- (110)-oriented Hf2RuRh surface (P4/mmm), 9.1 Å film: DFT (LDA) work function 4.45 eV
- (110)-oriented InSn2Se4 surface (I-42d), 7.0 Å film: DFT-HSE06 work function 5.21 eV
- (100)-oriented PtIn5 surface (I4/mcm), 10.5 Å film: HISS work function 4.11 eV
- (001)-oriented Ru4Ni3 surface (C2/m), 22.8 Å film: DFT-r2SCAN work function 4.69 eV
- VCo4Ga3, (100) film, about 8 Å thick ({110} on the underlying cubic axes), with Ir for the outermost Co: DFT-r2SCAN work function 4.75 eV
- (10-10)-oriented Sc2ZnAl3 surface (P6_3/mmc), 4.6 Å film: r²SCAN+rVV10 work function 3.73 eV
- (11-20)-oriented Ca3InO surface (P6_3/mmc), 13.7 Å film: DFT-HSE06 work function 3.38 eV
- (100)-oriented MgScHf surface (P4/nmm), 7.9 Å film: DFT-PBEsol work function 3.33 eV
- (001)-oriented BaPt4In6 surface (I-42m), 5.0 Å film: r²SCAN+SOC work function 4.15 eV
- (001)-oriented Sr2Bi3 surface (Pnna), 6.6 Å film: HSEsol work function 3.66 eV
- TaMoS2Se2 (P2/m), sheet, 1 layer: DFT-r2SCAN (remark: doubtful) work function 5.97 eV
- ZnNbF6 (R-3), (11-20) surface, 10.5 Å film: DFT-PBEsol work function 3.95 eV
- (100)-oriented Ag8Sb surface (I4/mmm), 17.4 Å film: SG4 work function 4.00 eV
- (110)-oriented NiCuZnAl surface (P4mm), 4.1 Å film: HISS work function 4.56 eV
- Fe4Pt3Pd2 (C2/m), (100) surface, 8.0 Å film: DFT-HSE06 work function 4.44 eV
- (11-20)-oriented Y2PtTe surface (R3m), 12.4 Å film: DFT-r2SCAN work function 3.36 eV
- (11-20)-oriented Pt3CuAl6 surface (P3m1), 4.2 Å film: DFT-PBEsol work function 4.70 eV
- (010)-oriented Ag2CuAl2 surface (Imm2), 7.5 Å film: DFT-HSE06 work function 4.14 eV
- (100)-oriented CaCoSb2 surface (P4/nmm), 8.5 Å film: vdW-DF (remark: doubtful) work function 3.68 eV
- (11-20)-oriented Y4InSnC2 surface (P-6m2), 8.9 Å film: BEEF-vdW work function 3.03 eV
- WTi2O6, (10-10) film, about 13 Å thick (on the ordered crystal's own axes), with Mo for the outermost Ti: HISS (remark: doubtful: this k-mesh is coarse for a metal) work function 3.09 eV
- (10-11)-oriented ordered YGa1.5Al1.5 surface (R-3m), 10.4 Å film: DFT-r2SCAN work function 3.55 eV
- (101)-oriented Ta3WRu2 surface (P4/mmm), 12.0 Å film: GAM work function 4.12 eV
- (001)-oriented Zr3Au2Zn4 surface (C2/m), 21.0 Å film: DFT-HSE06 work function 4.18 eV
- (110)-oriented VWGeSi3 surface (P4mm), 4.5 Å film: DFT-PBEsol work function 4.51 eV
- IrCoAl2, (110) film, about 10 Å thick, with Si for the outermost Al: DFT-PBEsol work function 5.18 eV
- (100)-oriented CaIrSn surface (P4/nmm), 6.6 Å film: DFT-r2SCAN work function 3.42 eV
- (110)-oriented PdNiCu surface (I4mm), 5.6 Å film: DFT-HSE06 (remark: doubtful: the cells may be in different spin or electronic states, so their differences needn't come from the stated change) work function 4.49 eV
- Ti2MoAl, (110) film, about 14 Å thick, with Ta for the outermost Ti: DFT-HSE06 work function 5.04 eV
- HfTaSSe3 (Pm), sheet, 1 layer: rev-vdW-DF2 (remark: doubtful) work function 5.15 eV
- Pd4AuIn (C2/m), (100) surface, 8.4 Å film: vdW-DF-C09 (remark: doubtful) work function 4.73 eV
- (001)-oriented TiAl12 surface (Im-3), 7.6 Å film: DFT-r2SCAN work function 4.20 eV